Computed values

monoclinic Ag$_{2}$CuAuPd$_{2}$Sn$_{2}$ [Pm, no. 6], 2 + 2 superlattice / DFT-PBEsol / mean density of states in a window of roughly ±0.4 eV centred on E$_{F}$ 0.360 states/eV per atom
orthorhombic SnMoNi$_{6}$ [Pmm2, no. 25], 1 + 1 superlattice / DFT-PBE / mean density of states in a window of roughly ±0.4 eV centred on E$_{F}$ 0.838 states/eV per atom
HfMoCN [P-3m1], 4 + 4 superlattice / DFT-PBE / mean density of states in a window of roughly ±0.4 eV centred on E$_{F}$ 0.550 states/eV per atom
Cs2WBr6 [Fm-3m] / DFT-PBEsol (remark: doubtful) / mean density of states in a window of roughly ±0.4 eV centred on E$_{F}$ 0.765 states/eV per atom
Fe2CoPt3NiRh [Pmm2], 1 + 1 superlattice / DFT-PBEsol / mean density of states in a window of roughly ±0.4 eV centred on E$_{F}$ 0.899 states/eV per atom / spin polarization around the Fermi energy -25.26 % / maximum spin magnetic moment on a single atom 3.138 μ_B
monoclinic Al$_{2}$Ga$_{2}$N$_{2}$PAs [Pm, no. 6], 1 + 1 superlattice / revPBE+D3(BJ) / mean density of states in a window of roughly ±0.4 eV centred on E$_{F}$ 0.102 states/eV per atom
orthorhombic AlAs2Ga2InN2 [Pmm2, no. 25], 1/1 superlattice / DFT-PBEsol / mean density of states in a window of roughly ±0.4 eV centred on E$_{F}$ 0.142 states/eV per atom
monoclinic Fe$_{2}$CoNiB$_{4}$ [Pm, no. 6], 1 + 1 superlattice / DFT (LDA) / mean density of states in a window of roughly ±0.4 eV centred on E$_{F}$ 0.602 states/eV per atom / spin polarization around the Fermi energy -37.90 % / maximum spin magnetic moment on a single atom 0.757 μ_B
trigonal NbWSe$_{2}$Te$_{2}$ [P3m1, no. 156] / r²SCAN+rVV10 (remark: doubtful) / mean density of states in a window of roughly ±0.4 eV centred on E$_{F}$ 0.419 states/eV per atom
Co3Ni [Imm2] / DFT (LDA) / mean density of states in a window of roughly ±0.4 eV centred on E$_{F}$ 1.048 states/eV per atom / spin polarization around the Fermi energy -52.45 % / maximum spin magnetic moment on a single atom 1.600 μ_B
orthorhombic PtAu [Cmme, no. 67], 2 + 2 superlattice / DFT-PBEsol (remark: doubtful) / mean density of states in a window of roughly ±0.4 eV centred on E$_{F}$ 0.712 states/eV per atom
LaYCF [P3m1], 3 + 3 superlattice / optB88-vdW / mean density of states in a window of roughly ±0.4 eV centred on E$_{F}$ 0.356 states/eV per atom
monoclinic Ir$_{2}$Cu$_{3}$Ni$_{3}$ [P2/m, no. 10], 1 + 1 superlattice / r²SCAN+rVV10 / mean density of states in a window of roughly ±0.4 eV centred on E$_{F}$ 1.149 states/eV per atom
tetragonal FePt$_{2}$Ni [P4/mmm, no. 123] / DFT (r2SCAN) / mean density of states in a window of roughly ±0.4 eV centred on E$_{F}$ 0.626 states/eV per atom / spin polarization around the Fermi energy -52.56 % / maximum spin magnetic moment on a single atom 3.465 μ_B
orthorhombic CoPdBiAs [Pmm2, no. 25] / WC / mean density of states in a window of roughly ±0.4 eV centred on E$_{F}$ 0.754 states/eV per atom
hexagonal MnFe$_{2}$Co [P-6m2, no. 187] / RPBE (remark: doubtful) / mean density of states in a window of roughly ±0.4 eV centred on E$_{F}$ 1.318 states/eV per atom / spin polarization around the Fermi energy -12.89 % / maximum spin magnetic moment on a single atom 1.568 μ_B
EuSrAu2As2 [P-3m1] / rSCAN / mean density of states in a window of roughly ±0.4 eV centred on E$_{F}$ 0.599 states/eV per atom / spin polarization around the Fermi energy 73.48 % / maximum spin magnetic moment on a single atom 6.510 μ_B
SrScSi4 [I-4m2] / DFT (r2SCAN) / mean density of states in a window of roughly ±0.4 eV centred on E$_{F}$ 0.328 states/eV per atom
TiGeSi [F222] / optB88-vdW / mean density of states in a window of roughly ±0.4 eV centred on E$_{F}$ 0.374 states/eV per atom
trigonal Pb$_{2}$FeSe$_{2}$Te [P3m1, no. 156] / DFT-PBEsol / mean density of states in a window of roughly ±0.4 eV centred on E$_{F}$ 0.761 states/eV per atom / spin polarization around the Fermi energy -54.76 % / maximum spin magnetic moment on a single atom 3.141 μ_B
monoclinic ZrNbTi$_{2}$Ge$_{4}$ [P2/m, no. 10], 2 + 2 superlattice / DFT-PBEsol / mean density of states in a window of roughly ±0.4 eV centred on E$_{F}$ 0.524 states/eV per atom
trigonal TaWSe$_{2}$S$_{2}$ [P3m1, no. 156], 4 + 4 superlattice / DFT-PBE / mean density of states in a window of roughly ±0.4 eV centred on E$_{F}$ 0.361 states/eV per atom
trigonal TiReS$_{2}$TeSe [P3m1, no. 156], 2 + 2 superlattice / DFT (LDA) / mean density of states in a window of roughly ±0.4 eV centred on E$_{F}$ 0.760 states/eV per atom
trigonal HfMoN$_{2}$ [P-3m1, no. 164] / optB88-vdW / mean density of states in a window of roughly ±0.4 eV centred on E$_{F}$ 0.347 states/eV per atom
C15 HfNi$_{2}$ / LDA (VWN) / mean density of states in a window of roughly ±0.4 eV centred on E$_{F}$ 0.793 states/eV per atom
face-centered cubic Pt / DFT (LDA) (remark: doubtful) / mean density of states in a window of roughly ±0.4 eV centred on E$_{F}$ 1.456 states/eV per atom
NiPd [P4/mmm], 3 + 3 superlattice / DFT-PBE / mean density of states in a window of roughly ±0.4 eV centred on E$_{F}$ 1.520 states/eV per atom / spin polarization around the Fermi energy -49.42 % / maximum spin magnetic moment on a single atom 0.741 μ_B
monoclinic Au$_{2}$CuPdIn$_{3}$Sn [Pm, no. 6], 2 + 2 superlattice / DFT-PBE / mean density of states in a window of roughly ±0.4 eV centred on E$_{F}$ 0.355 states/eV per atom
Ti2TaNbSi2Ge2 [Pmm2], 1 + 1 superlattice / RPBE / mean density of states in a window of roughly ±0.4 eV centred on E$_{F}$ 0.537 states/eV per atom
trigonal MnNiSTe [P3m1, no. 156] / revTPSS (remark: doubtful) / mean density of states in a window of roughly ±0.4 eV centred on E$_{F}$ 0.410 states/eV per atom / spin polarization around the Fermi energy 42.22 % / maximum spin magnetic moment on a single atom 3.875 μ_B
hexagonal Ti$_{2}$MoWSe$_{8}$ [P-6m2, no. 187], 1 + 1 superlattice / r²SCAN+D3(BJ) / mean density of states in a window of roughly ±0.4 eV centred on E$_{F}$ 0.276 states/eV per atom
NbSSe [Cm] / DFT (r2SCAN) (remark: doubtful) / mean density of states in a window of roughly ±0.4 eV centred on E$_{F}$ 0.596 states/eV per atom